Calculated properties

amorphous oxide of In and Zn in the atomic ratio 1:5, O atom (bonded to 1 In and 3 Zn; to 1 In and 2 Zn without the defect; 2.95 Å from the defect) at an O vacancy holding two H (charge 0; as two H on metals; the missing O was bonded to 4 Zn; nearest metals Zn at 1.9 Å, Zn at 1.9 Å, Zn at 2.3 Å, Zn at 2.4 Å and Zn at 3.1 Å) | r²SCAN (remark: such values missed their lab check; a learned potential made the glass) | quadrupole coupling C_Q of ¹⁷O 3.86 MHz | field-gradient asymmetry η 0.53
wurtzite GaN [P6₃mc, no. 186], complex of a Li-on-Ga substitution and a Mg-on-Ga substitution (LiGa–MgGa), spin state with total moment 2 μB for defect charge +1 and 1 μB for defect charge 0 | HSE06 + one-dimensional multiphonon theory (remark: the same atoms are lower as another defect; from an extrapolated curve; other routes probably dominate; such values missed their lab check badly, and real capture can be far faster) | direct multiphonon capture cross-section at 300 K (hole capture at charge 0) 4.4e-17 cm² | direct multiphonon capture cross-section at 150 K (hole capture at charge 0) 5.2e-17 cm² | direct multiphonon capture cross-section at 450 K (hole capture at charge 0) 4e-17 cm² | direct multiphonon capture coefficient at 300 K (hole capture at charge 0) 4.4e-10 cm³/s | activation energy of the capture cross-section near 300 K (hole capture at charge 0) -0.01 eV
β-phase Ga₂O₃(010) surface after hydroxylation, with areal densities of 5.8 nm⁻² for terminal OH and 5.8 nm⁻² for bridging OH, reaction O-H* + Hf(NMe2)4 → O-Hf(NMe2)3* + HNMe2 (first ligand exchange), 1.37 nm² surface cell | HSE06-D3(BJ)//r²SCAN+rVV10 (remark: not checked against measurements; a surface atom is also pulled from its site; other bonds change too) | reaction energy (from the separated reactants to the separated products) -1.65 eV | desorption energy of the gaseous product 0.86 eV
amorphous indium gallium zinc oxide with an atomic ratio of In:Ga:Zn = 2:3:1, In atom (neighbours O at 2.05, 2.10, 2.12, 2.13 and 2.21 Å; nearest metal Ga at 3.04 Å; 4.11 Å from the defect) at an O vacancy (charge +1; the missing O was bonded to 1 In and 2 Ga; nearest metals Ga at 1.8 Å, In at 2.0 Å, Ga at 2.2 Å, Zn at 3.0 Å and In at 3.2 Å) | HSE06 on r²SCAN geometries (remark: not checked against measurements; a learned potential made the glass; this method's Ga and In couplings were 30 to 70% too small in two measured radicals; the isotropic part lacks core polarization; this form is never the stable one in HSE06) | isotropic ¹¹⁵In hyperfine coupling 50.8 MHz | principal ¹¹⁵In hyperfine value (smallest in size) 47.9 MHz | principal ¹¹⁵In hyperfine value (middle in size) 48.7 MHz | principal ¹¹⁵In hyperfine value (largest in size) 55.7 MHz
germanium (100) surface in the 2×1 reconstruction with one hydrogen atom at each end of every dimer, etch step (*Ge)2(*GeH)Ge• + NF3(g) → (*Ge)2(*GeH)GeF + NF2(g) (the dangling bond taking F from NF3), 1.28 nm² surface cell | r²SCAN+rVV10 | change in the cell's outward dipole (at the transition state, from the surface before the step) -0.02 e Å | Hirshfeld charge of the reacting Ge atom (at the transition state) 0.05 e | Hirshfeld charge of the reacting N atom (at the transition state) 0.21 e | Hirshfeld charge of the reacting F atom (at the transition state) -0.14 e | change in the cell's outward dipole (after the step, with any gaseous product gone, from the surface before the step) -0.20 e Å
bare Cu(111), Pt atom (in C8H13Pt; bonded to 7 C, and to 3 Cu of the surface) of the adsorbed product of the step Pt(MeCp)Me3 → Pt(MeCp)Me2* + Me*, coverage 1.14 per nm² | r²SCAN ΔSCF on r²SCAN+rVV10 geometries (remark: its lab check passed, but had no case like this; its calibration, in a metal, may not carry over; the product may have lower forms; less sure for a transition metal in a compound) | core-level Pt 4f7/2 binding energy (from the Fermi level, calibrated to one measured line) 72.66 eV
amorphous indium gallium zinc oxide with an atomic ratio of In:Ga:Zn = 5:1:6, O atom (bonded to 4 Zn at 1.88 to 2.26 Å), pristine, quenched model 5 | r²SCAN with semicore states (remark: such values missed their lab check; a learned potential made the glass) | quadrupole coupling C_Q of ¹⁷O 2.40 MHz
hydroxylated anatase TiO₂(001) surface (4.7 terminal OH/nm²), C atom (in C6H16N, which has no bond to the surface; bonded to 2 H, N and C; one of 3 alike) of reacted NEt3 (turned into C6H16N (with H from the slab, with no bond to the surface)), coverage 0.78 × 10¹⁴ cm⁻² | HSE06 ΔSCF on r²SCAN+rVV10 geometries (remark: not checked against measurements; the real surface's full reconstruction is left out; other products may be lower) | core-level C 1s binding-energy shift (relative to C bonded to 2 H, N and C in gaseous NEt3) 1.30 eV
O vacancy with 2 N in place of 2 O beside it near the interface of amorphous Al2O3 on β-Ga2O3(-201), 1.1 Å into β-Ga₂O₃ from interface 1 | HISS (remark: one site in one model; a metastable level in HSE06; involves a charge at which two N have bonded as N2 or its anion; the defect moves or rebonds away from this site; includes a wider rearrangement of the stack; a broken-symmetry spin state; the same calculation in HSE06 missed its lab check) | transition level above valence band of β-Ga2O3 (+3/+2) 2.09 eV
Cu₂O [Pn-3m, no. 224], Mg-on-Cu substitution (MgCu), spin state with total moment 0 μB for defect charge +1 and 1 μB for defect charge 0 | DD-r²SCAN (remark: it has rearranged away from the named sites; such values missed their lab check) | emission width at 0 K (electron capture at charge +1) 0.13 eV | emission width at 0 K (hole capture at charge 0) 0.16 eV
antipolar orthorhombic (Pbca) HfO2 with Nd on 6.25% of the cation sites and compensating vacancies on 1.56% of the O sites, clamped to the polar phase's (001) plane at -2% biaxial strain, in its own lowest orientation, one quasi-random Hf30Nd2O63 cell | r²SCAN (remark: not checked against measurements) | energy relative to the polar Pca21 film -37.2 meV per formula unit
aqueous cleavage of the Si-Si bond of Si(OH)-Si at a corner of a ten-atom cage cut from silicon and capped with H, as on a (111) face (a cluster model of silicon) by water (helped by NH3), 3 more waters included explicitly, 1 mol dm⁻³ etchant, proceeds directly with no adduct | ωB97M-V/C-PCM//B3LYP-D4 (remark: this method missed its lab check) | Gibbs energy barrier at 25 °C (largest rise from the reactants or any minimum reached first) 59.4 kJ/mol | log10 of the Eyring rate per bond in s⁻¹ (25 °C, 1 mol/L of etchant) 2.4
Si-terminated CoSi₂(111)/Si-terminated 3C-SiC(111) coincidence interface with Cu on the Co site, solute replacing the most compressed Co atom, one per 1.10 nm², 9:13 surface-cell coincidence, 13.9° rotation, strain on SiC 1.5% and 1.5% | r²SCAN (remark: not checked against measurements; an idealized interface, with no sites tried inside the SiC) | segregation energy from a substitutional site in bulk CoSi2 (negative if bound) 0.31 eV
tetragonal SrTiO₃, complex of a Na-on-Sr substitution and a Na-on-Sr substitution (NaSr–NaSr), charge -1, spin 1/2, about C1 symmetry, nucleus: O with 2 Ti at 1.89 to 2.08 Å and 2 Sr at 2.63 to 2.73 Å, 2.65 Å from the atom with the most spin, mean of 2 alike | DD-PBE0 on HSE06 geometries (remark: this charge is never the stable one; some of the distortion may be the host's own) | isotropic ¹⁷O hyperfine coupling a -9.94 MHz | axial ¹⁷O hyperfine coupling b (A∥ = a + 2b) -15.7 MHz | quadrupole coupling eQVzz/h of ¹⁷O -1.99 MHz | net spin on the atom (in its Voronoi cell) 0.095 electrons
zinc-blende CdTe [F-43m], H on Te's site, with the pure elements as reservoirs | r²SCAN+rVV10 with HSE06 band edges (remark: not checked against measurements) | formation energy with Fermi level in mid gap 2.51 eV | most stable charge with Fermi level in mid gap 1 e
gaseous SnH3(tBu), name: (tert-butyl)trihydridotin | G0W0@ωB97X-D3(BJ)//ωB97X-D3(BJ) | binding energy of occupied level 1 (counted from the highest, with levels of like energy grouped) 9.5 eV